1. TaPtGa in F-43m: SCAN formation energy from the elements -0.89 eV atom⁻¹
2. ordered BaPdSi0.5Ge2.5 in Amm2, #38: vdW-DF2 formation energy from the elements -0.47 eV atom⁻¹
3. MgGeAs2 in I-42d: vdW-DF3-opt2 formation energy from the elements -0.26 eV atom⁻¹
4. Ta4AuC2P in P-6m2, #187: r2SCAN meta-GGA formation energy from the elements -0.69 eV atom⁻¹
5. InGa5NPSb4 in Pmm2, #25: DFT (PBEsol) formation energy from the elements -0.10 eV atom⁻¹
6. BaPdF6 in Fm-3m, #225: SevenNet-l3i5 (machine-learned potential) formation energy from the elements -2.28 eV atom⁻¹
7. VMnSi2 in F-43m, #216: MACE-MPA-0 (machine-learned potential) formation energy from the elements -0.07 eV atom⁻¹
8. Rh4NiAu in P4/mmm, #123: HSE06 hybrid DFT formation energy from the elements 0.15 eV atom⁻¹
9. In2AlAs2Sb in P3m1, #156: r2SCAN+SOC formation energy from the elements -0.33 eV atom⁻¹
10. MgCuVO4 in Cmcm, #63: DFT (PBEsol) formation energy from the elements -2.11 eV atom⁻¹
11. Ra4SbP3H4 in R3m: r2SCAN+rVV10 (remark: doubtful: it includes the strain energy of another functional's geometry) formation energy from the elements -0.76 eV atom⁻¹
12. CdSnPAs in I212121: rSCAN (remark: doubtful: it includes the strain energy of another functional's geometry) formation energy from the elements -0.18 eV atom⁻¹
13. TiV3In2C2 in P3m1, #156: optB88-vdW formation energy from the elements -0.47 eV atom⁻¹
14. VCo2Al in Fm-3m: r2SCAN+rVV10 formation energy from the elements -0.45 eV atom⁻¹
15. SrCu2Te2 in I4/mmm, #139: r2SCAN meta-GGA formation energy from the elements -0.74 eV atom⁻¹
16. MnFeAl3 in Cmcm, #63: r2SCAN meta-GGA (remark: doubtful) formation energy from the elements -0.19 eV atom⁻¹
17. V2MoRu in Fm-3m, #225: DFT-LDA formation energy from the elements -0.25 eV atom⁻¹
18. Fr2RbK3H6 in Cm: r2SCAN+rVV10 formation energy from the elements -0.26 eV atom⁻¹
19. AgBiSF2 in Cmcm: WC (remark: doubtful: it includes the strain energy of another functional's geometry) formation energy from the elements -1.29 eV atom⁻¹
20. ZnPb4S2Te3 in R3m, #160: PET-OMat-S (machine-learned potential) formation energy from the elements -0.35 eV atom⁻¹
21. 2H-AgGaO2 in P63/mmc, #194: DFT-LDA (remark: doubtful: it includes the strain energy of another functional's geometry) formation energy from the elements -1.50 eV atom⁻¹
22. Au2HgSiTe4 in I-42m, #121: HSE06 hybrid DFT formation energy from the elements -0.13 eV atom⁻¹
23. Cu4AlSn in F-43m, #216: HSE06 hybrid DFT (remark: doubtful: it includes the strain energy of another functional's geometry) formation energy from the elements -0.04 eV atom⁻¹
24. AgAuICl in Cm, #8: DFT (PBEsol) formation energy from the elements -0.23 eV atom⁻¹